Computed values

1. Ti<sub>3</sub>SiO (space group Cmcm): DFT-r2SCAN product of λ and the phonons' mean square energy in r2SCAN 328 meV², logarithmic mean energy of the phonons that couple in r2SCAN 29.5 meV
2. W3NiB3 (space group Cmcm): DFT-r2SCAN product of λ and the phonons' mean square energy in r2SCAN 498 meV², logarithmic mean energy of the phonons that couple 27.0 meV
3. Sc3SbTe2 (space group C2/c): DFT-r2SCAN product of λ and the phonons' mean square energy in r2SCAN 104 meV², logarithmic mean energy of the phonons that couple in r2SCAN 14.7 meV
4. Ti<sub>2</sub>AlN (space group P6<sub>3</sub>/mmc): DFT-r2SCAN product of λ and the phonons' mean square energy in r2SCAN 496 meV², logarithmic mean energy of the phonons that couple in r2SCAN 36.1 meV
5. Hf<sub>4</sub>TiC<sub>5</sub> (space group I4/m): DFT-r2SCAN product of λ and the phonons' mean square energy in r2SCAN 535 meV², logarithmic mean energy of the phonons that couple 37.6 meV
6. D022 TaNi3 (space group I4/mmm): DFT-r2SCAN product of λ and the phonons' mean square energy in r2SCAN 79 meV², logarithmic mean energy of the phonons that couple in r2SCAN 19.8 meV, depairing current density without defects 0.00 MA/cm²
7. Sc<sub>5</sub>O<sub>7</sub> (space group C2/m): DFT-r2SCAN product of λ and the phonons' mean square energy in r2SCAN 654 meV², logarithmic mean energy of the phonons that couple in r2SCAN 39.8 meV
8. CaIr<sub>4</sub>Si<sub>3</sub> (space group P4/mmm): DFT-r2SCAN product of λ and the phonons' mean square energy in r2SCAN 189 meV², logarithmic mean energy of the phonons that couple in r2SCAN 16.8 meV
9. Sc<sub>3</sub>CO<sub>2</sub> (space group Immm): DFT-r2SCAN product of λ and the phonons' mean square energy in r2SCAN 682 meV², logarithmic mean energy of the phonons that couple 44.2 meV
10. CaTh<sub>3</sub>P<sub>4</sub> (space group Cmmm): DFT-r2SCAN product of λ and the phonons' mean square energy in r2SCAN 129 meV², logarithmic mean energy of the phonons that couple in r2SCAN 17.6 meV, thermodynamic critical field at 0 K 0 mT
11. HfTi5C5 (space group C2/m): DFT-r2SCAN product of λ and the phonons' mean square energy in r2SCAN 776 meV², logarithmic mean energy of the phonons that couple 42.4 meV
12. MgAg<sub>3</sub> (space group I4/mmm): DFT-r2SCAN product of λ and the phonons' mean square energy in r2SCAN 54 meV², logarithmic mean energy of the phonons that couple in r2SCAN 13.2 meV
13. Zr<sub>8</sub>O<sub>3</sub>N<sub>2</sub> (space group C2/m): DFT-r2SCAN product of λ and the phonons' mean square energy in r2SCAN 287 meV², logarithmic mean energy of the phonons that couple in r2SCAN 23.2 meV